Calculated properties

A Sn(Mg) center (4-fold site) in magnesium orthosilicate [Cmc21] (sublattice concentration 1/20) was studied in HSE06, where its cell parameter a equals 2.787 Å, its lattice parameter b equals 9.471 Å, its c lattice constant equals 9.415 Å and its ΔV/V (per-atom volumes) equals 2.699 %. Within PBEsol, Hf7TiMo2Ir6 [C2] is found to have a formation energy from the elements of -0.80 eV atom⁻¹. The (010) face of Ca3Al2Si2 [Immm] (11.1 Å thin film) was studied in BLYP, where its DOS near EF (about ±0.2 eV) equals 0.389 states/eV per atom. The (001) surface of Ni3Si4 [C2/m] (4.5 Å film) was studied in PBEsol, where its DOS near EF (about ±0.2 eV) equals 0.622 states/eV per atom.